| formula | symmetry | method | compression modulus [GPa] |
|---|---|---|---|
| Hf5ScRu4Ga2 | I4/mmm | PET-OMAD-S (machine-learned potential) | 156 |